Computed values

Within HSE, the $\mathrm{F_{i}}$-$\mathrm{C_{i}}$ complex in 4H-SiC (4H polytype, charge -2, spin 1/2, about Cs symmetry, nucleus: Si with 4 C at 1.80 to 1.93 Å and 1 F at 1.91 Å, 1.8 Å from the atom with the most spin, mean of 2 alike) (remark: the isotropic part lacks core polarization) is found to have a principal ²⁹Si hyperfine value (smallest in size) of -24.7 MHz, a principal ²⁹Si hyperfine value (middle in size) of -26.3 MHz and a principal ²⁹Si hyperfine value (largest in size) of -36.7 MHz.
Interstitial Nb in diamond cubic Si (space group Fd-3m) (charge +2, spin 3/2, about Td symmetry, nucleus: Si with 4 Si at 2.34 to 2.36 Å, 4.83 Å from the atom with the most spin, mean of 4 alike) was studied in HSE (remark: sensitive to the k-mesh; rough, as it's sensitive to the k-mesh; the isotropic part lacks core polarization), where its principal ²⁹Si hyperfine value (smallest in size) equals -7.67 MHz, its principal ²⁹Si hyperfine value (middle in size) equals -7.67 MHz and its principal ²⁹Si hyperfine value (largest in size) equals -12.0 MHz.
As on Si's site next to a vacancy of Si in alpha-quartz SiO2 (space group P3221) (charge 0, spin 1/2, about C1 symmetry, nucleus: Si with 4 O at 1.61 to 1.62 Å, 3.12 Å from the atom with the most spin) was studied in HSE (remark: the isotropic part lacks core polarization), where its principal ²⁹Si hyperfine value (smallest in size) equals 0.47 MHz, its principal ²⁹Si hyperfine value (middle in size) equals 0.48 MHz and its principal ²⁹Si hyperfine value (largest in size) equals -0.77 MHz.
Within HSE, interstitial Ta in β-Si3N4 (space group P63/m) (charge -2, spin 1/2, about C1 symmetry, nucleus: Si with 4 N at 1.83 to 1.93 Å, 2.85 Å from the atom with the most spin) (remark: a lower, rearranged state exists; the isotropic part lacks core polarization) is found to have a principal ²⁹Si hyperfine value (smallest in size) of 37.4 MHz, a principal ²⁹Si hyperfine value (middle in size) of 39.3 MHz and a principal ²⁹Si hyperfine value (largest in size) of 42.8 MHz.